Simulation summary

Q: What does TASK on r²SCAN geometries give for Ti-doped InGaZnO4 (R3m, 4% of Zn sites, 4.9×10²⁰ cm⁻³) (Ga and Zn ordered into separate layers, periodic impurities in the neutral charge state, lattice vectors from r2SCAN before doping, SOC off) (remark: not checked against measurements)?
A: The dopant scattering potential for electrons (rms matrix element times cell volume, between states 0.50 Å⁻¹ apart and 0.80 eV from the band edge) is 42 eV Å³.